Computed values

[r²SCAN] BaPd₂Si in Cmcm: Fermi-level DOS projected onto Ba 5d orbitals (per eV per Ba atom) = 0.55, Fermi-level DOS projected onto Pd 4d orbitals (per eV per Pd atom) = 0.17, Fermi-level DOS projected onto Si 3p orbitals (per eV per Si atom) = 0.40